We ran r²SCAN+rVV10 on DyHoGeCl2 (P3m1) and found that its hole mass (in the ab plane) is 0.65 m_e and its hole mass (along c) is 16 m_e.

When Pd8CuGe2 (Immm) is calculated with r²SCAN, the permittivity at 633 nm (ε1) is -8.8 and the permittivity at 633 nm (ε2) is 19.

When tetragonal Ag6SbZn (P4/mmm) is calculated with r²SCAN, the permittivity at 633 nm (ε1) is -16 and the permittivity at 633 nm (ε2) is 11.

We ran r²SCAN on cubic CdO12Pu3Rb4 (Im-3m) and found that its magnetisation is 0.22 T.

We ran r²SCAN on Ca2O(SO4) (C2/m) and found that its density is 2.93 g/cm³.

When monoclinic Cl6CuInK (C2) is calculated with HSE, the theoretical band gap is 2.93 eV.

When monoclinic IRhTe (C2/m) is calculated with r²SCAN+rVV10, the mean Bader charge (Rh) is -0.02 e, the mean Bader charge (Te) is 0.23 e and the mean Bader charge (I) is -0.21 e.

We ran r²SCAN on La3IrIn (Cmmm) and found that its energy of formation is -0.67 eV per atom.

We ran r²SCAN+rVV10 on monoclinic Ba2Cd2P3 (C2/m) and found that its electron mass (along b) is 0.29 m_e, its electron mass (at 15° from the normal to the ab plane) is 0.33 m_e and its electron mass (at 15° from a) is 2.9 m_e.

We ran r²SCAN on monoclinic ordered Sr0.5Ca0.5RuSi2 (Pm) and found that its states at the Fermi level is 0.38 per eV per atom.

We ran HSE on trigonal MoS2Se4Ta2 (P3m1) and found that its sizes of the largest moments within atomic spheres (Ta) is 0.46 μB.

We ran r²SCAN+rVV10 on triclinic C7H8N6O2S (P-1) and found that its mean electron mass is 8.90 electron masses.